First-principles data

r2SCAN+rVV10 gives a Cl atom (in ClMoO2; bonded to Mo, and to Hf of the surface) of reacted MoO2Cl2 (split into ClMoO2 (on Hf and O) and Cl (on Hf)) on HfO2(001) (monoclinic, clean surface) (adsorption density 0.95 nm⁻²) (remark: the surface is metastable, as it has a lower form; other products may be lower) a bond length Cl-Mo of 2.64 Å, a bond length Cl-Hf (to the surface) of 2.55 Å and a height above the adsorbate-free surface's top heavy atom of 1.1 Å.